When RbSrBr2I (P4/mmm) is calculated with PET-OMAD-S (machine-learned potential), the V/N is 44 Å^3/atom. We ran GGA-PBE on W2MoN3 (R3) (-0.8% biaxial strain in the (0001) plane) and found that its DOS near E_F (about ±0.4 eV) is 0.648 states/eV per atom. When rock-salt TiN (Fm-3m) (-1.5% uniaxial strain along [001]) is calculated with GGA-PBE, the lowest zone-centre optic mode frequency (negative when imaginary) is 496.5 cm^-1. We ran GGA-PBEsol on tetragonal Pd8PI (P-4) (+2% [110] uniaxial strain, lateral dimensions fixed) and found that its DOS near E_F (about ±0.2 eV) is 0.495 states/eV per atom. When rhombohedral Ga6AlP2As5 (R3m) (-1% [0001] uniaxial strain) is calculated with r²SCAN, the average electron effective mass is 0.11 mₑ. When h-MgO (at a pressure of 4 GPa) is calculated with rigid-ion Morse (force field), the lowest zone-centre optic mode frequency (negative when imaginary) is 260.7 cm^-1. We ran DFT-LDA on MgSnSb2 (R3m) and found that its DOS near E_F (about ±0.2 eV) is 0.165 states/eV per atom and its avg. Fermi velocity v_F is 3.757 10⁵ m/s. We ran GGA-PBE on tetragonal Sr2ZrNbO6 (P4/mmm) (initialized in the P4/mmm phase) and found that its E_f is -3.0 eV/atom. We ran RPBE on rhombohedral AgVTe2 (R-3m) (remark: not the ground state) and found that its DOS near E_F (about ±0.2 eV) is 0.872 states/eV per atom, its avg. Fermi velocity v_F is 1.649 10⁵ m/s, its spin polarisation of the electronic states near the Fermi level is 90.90 % and its maximum local spin moment is 1.975 Bohr magnetons. We ran PBEsol+D3 on orthorhombic InAl2N3 (Cmc2_1) (+1.5% [001] uniaxial strain) and found that its theoretical minimum direct energy gap is 1.528 eV. When rhombohedral Hf3GeO8 (R-3) is calculated with PET-OMAD-S+D3(BJ) (machine-learned potential) (remark: doubtful), the bulk elastic modulus is 252 GPa. When rhombohedral Pd2Co3 (R-3m) is calculated with GGA-PBEsol, the magnetic moment is 1.2 μB/atom.